Calculated properties

Calculations on a substitutional Ga impurity at the Ge site (GaGe) (site 4 of 4) in Gd2Ge2O7 (gadolinium digermanate) (P1) (1/8 substitution) with MACE-MPA-0 (machine-learned potential) yield a ΔE_sub of 0.8 eV.
Calculations on Cu substituting for Au in Pd2AuGa2 (P4/mbm) (1 in 6) with r²SCAN+SOC (remark: doubtful: it includes the strain energy of another functional's geometry) yield a ΔE_sub of 0.4 eV.
With r²SCAN, we obtain for a substitutional As impurity at the Si site (AsSi) in Mg3Y3PtSi2 (P31m) (1/12 substitution) a ΔE_sub of -1.4 eV.
With r²SCAN+rVV10, we obtain for a substitutional Se impurity at the O site (SeO) (next to 2 Ru and 1 W) in RuWO5 (Amm2) (1/20 substitution) (remark: doubtful: the cells may differ in a second way, such as a distortion that only some of them made, so their differences needn't come from the stated change) a ΔE_sub of 3.6 eV.
Calculations on a substitutional Sb impurity at the As site (SbAs) in Zr5Pb3As (P6_3/mcm) (1/4 substitution) with PET-MAD-S 1.6 (machine-learned potential) yield a ΔE_sub of 1.5 eV.
With r²SCAN, we obtain for a substitutional Ra impurity at the Rb site (RaRb) (site 1 of 2) in Rb2GeF6 (rubidium hexafluorogermanate) (P6_3mc) (1/8 substitution) (remark: doubtful: the cell isn't fully relaxed) a ΔE_sub of -0.3 eV.
With SG4, we obtain for a substitutional Ga impurity at the Ge site (GaGe) (next to 1 Ge and 3 Si) in SnGeSi4 (P3m1) (1/6 substitution) (remark: doubtful: it includes the strain energy of another functional's geometry) a ΔE_sub of -0.1 eV.
With r²SCAN, we obtain for a substitutional In impurity at the Zn site (InZn) (7-fold site) in La2Zn6Ge3 (P-62m) (1/18 substitution) a ΔE_sub of 0.6 eV.